Calculations on a tin atom occupying a cadmium lattice site (Sn_Cd) in zinc blende CdTe in No. 216 (charge +2) with DFT (r2SCAN) (remark: such values missed their lab check, which had only other elements) yield a mean initial-state Te 3d binding energy shift of 4 atoms at 2.8 Å from the defect centre, relative to the pristine crystal of 1.18 eV and a mean initial-state Cd 3d binding energy shift of 11 atoms at 4.7 Å from the defect centre, relative to the pristine crystal of 0.58 eV.

Calculations on an O atom (bonded to 2 In and 2 Zn; to 2 In and 3 Zn without the defect; 2.99 Å from the defect) at interstitial H (charge -1; as a hydroxyl; nearest metals Zn at 2.4 Å, Zn at 2.5 Å, In at 2.9 Å, Zn at 3.0 Å and In at 3.1 Å) in non-crystalline In-Zn oxide of metal composition In:Zn = 1:2 with DFT (r2SCAN) (remark: not checked against measurements; a learned potential made the glass; it may ionize in a larger cell; metals trap two of the electrons, and in HSE06 such forms are almost never as stable as charge +1; includes a lasting rearrangement of the glass; without the cell's charged background, about 0.2 eV higher per unit of positive charge; with the core hole its sign may differ) yield an initial-state O 1s core-level binding energy shift relative to the O average in the defect-free film of -0.47 eV and an O 1s binding energy shift in the initial-state approximation, relative to the same atom without the defect of -0.01 eV.

With r²SCAN+rVV10, we obtain for interstitial magnesium (Mgᵢ) in GaAlSb₂ in No. 115 (an ordered alloy) a QTAIM charge of the Mg atom with the defect in the +2 charge state of 1.63 e.

Calculations on a C atom (bonded to 3 H and C; one of 2 alike) of intact adsorbed iPrOH on Cu(100) (clean surface) (coverage 0.99 per nm²) with PBEsol ΔSCF on r²SCAN+rVV10 geometries (remark: the hole is probably overscreened in this small cell) yield a C 1s BE (vs. E_F, one-point calibration to experiment) of 285.53 eV.

With r²SCAN+rVV10//rev-vdW-DF2, we obtain for the reaction Si2H6* → SiH3SiH2* + H* on Mo(110) precovered with 3.6 Br per nm² (1.12 nm² cell) (remark: the same calculation in rev-vdW-DF2 missed its lab check on clean surfaces' barriers; an adsorbate has partly split; it may split as it lands; a reactant or product has no intact minimum; further bonds break past the saddle) a transition-state energy relative to the adsorbed reactant of 0.04 eV.

With DFT (r2SCAN), we obtain for a Zn atom (with a share of the trapped electrons; neighbours O at 1.98, 2.00 and 2.22 Å; nearest metal In at 2.67 Å; 1.42 Å from the defect) at an O vacancy with one H 3.7 Å away (charge -1; as H on metal; the missing O was bonded to 2 Ga and 1 Zn; the metals nearest to the vacant site are Zn at 1.4 Å, In at 1.9 Å, Zn at 2.3 Å, Ga at 3.0 Å and Zn at 3.3 Å) in amorphous In-Ga-Zn oxide (In:Ga:Zn = 1:1:2) (remark: such values missed their lab check; a learned potential made the glass; metals trap two of the electrons, and in HSE06 such forms are almost never as stable as charge +1) a nuclear quadrupole coupling constant C_Q of ⁶⁷Zn of 16.2 MHz and an EFG tensor asymmetry of 0.59.

With hybrid DFT (HSE06), we obtain for a Si dangling bond (backed by two Si and one Ge, a model of the Pb1 centre) with added H near the interface of SiO2 on Si0.5Ge0.5(001) strained to Si (1.0 Å into the Si0.5Ge0.5 from interface 1) (remark: one site in one model) a net spin magnetic moment in charge state 0 of 0.00 μB.

Calculations on wurtzite GaN with 25% Be and 25% Zr on the cation sublattice (stress-free, one quasi-random Ga24Be12Zr12N48 cell) with DFT (LDA) (remark: the same calculation in r2SCAN+rVV10 missed its lab check) yield an in-plane optical dielectric constant (perpendicular to c) of 6.68 and an ε_zz^∞ (z ∥ c) of 6.83.

Calculations on oxygen interstitial defect in amorphous In-Ga-Zn oxide of metal composition In:Ga:Zn = 2:1:2 (at a site where it rests at charge 0 as a peroxide ion, with O bonded to Ga at 1.88 Å, In at 2.24 Å, and O bonded to In at 2.19 Å, In at 2.24 Å) with hybrid DFT (HSE06) (remark: a learned potential made the glass; not checked against measurements, and a related check on crystals missed; the RPA puts such levels lower in energy; one site in one model; includes a lasting rearrangement of the glass) yield a (2-/0) charge transition level below the CBM of 0.81 eV.

Calculations on the gas-phase reaction Mo(MeCp)(CO)(NO) + SiH3NHSiH3 → MoH(N(SiH3)2)(MeCp)(CO)(NO) (second reactant: a molecular model of an imide bridge; surface modeled: silicon nitride) with transition-state theory with Eckart tunneling on ωB97M-V//ωB97X-D3(BJ) (remark: not checked against measurements; overstated, as the saddle lies below the reactants; the pair may be trapped as a complex) yield a log10(k_∞/cm³ molecule⁻¹ s⁻¹) at 100 °C of -14.1, a log10(k_∞/cm³ molecule⁻¹ s⁻¹) at 200 °C of -14.5, a log10(k_∞/cm³ molecule⁻¹ s⁻¹) at 300 °C of -14.7 and a log10(k_∞/cm³ molecule⁻¹ s⁻¹) at 400 °C of -14.8.

With r²SCAN ΔSCF on r²SCAN+rVV10 geometries, we obtain for a C atom (bonded to O and Co; one of 7 alike) of intact adsorbed Co2(CO)8 on bare CoSi2(111), ending in a Si-Co-Si trilayer (coverage 0.91 per nm²) (remark: not checked against measurements; at best metastable, as a reacted form is lower) a core-level C 1s binding-energy shift (relative to C bonded to O and Co in gaseous Co2(CO)8, a mean over 6 such atoms, after adding the adsorbate-free surface's work function) of -1.79 eV, an initial-state part of the C 1s shift (relative to C bonded to O and Co in gaseous Co2(CO)8, a mean over 6 such atoms, after adding the adsorbate-free surface's work function) of 0.49 eV and a final-state (screening) part of the C 1s shift (relative to C bonded to O and Co in gaseous Co2(CO)8, a mean over 6 such atoms, after adding the adsorbate-free surface's work function) of -2.28 eV.

With PBEsol + non-self-consistent spin-orbit coupling on rescaled r²SCAN geometries, we obtain for a free-standing [100] nanowire (d = 0.81 nm) of Al₃Zr in No. 139 (D023 structure, 12 atoms per repeat, as Al9Zr3) (remark: functionals differ widely on its moments; its moments gain little, and may vanish with more k-points) a N(E_F) of 0.820 states/(eV atom).